First-principles data

Calculations on monoclinic C2MgN2Se2 [P21/c] (under 1.5 GPa) with r2SCAN+D3(BJ) yield a volume of 17.7 Å³ per atom.

Calculations on NiTiGe half-Heusler (+0.8% [111] uniaxial strain) with DFT (LDA) yield a volume of 14.2 Å³ per atom.

With DFT (r2SCAN), we obtain for monoclinic Mo2Ta4ZrHfC6 [Pm] a volume of 12.4 Å³ per atom.

With SevenNet-l3i5 (machine-learned potential), we obtain for tetragonal Pt4Ni3Fe [I4/mmm] a volume of 13.6 Å³ per atom.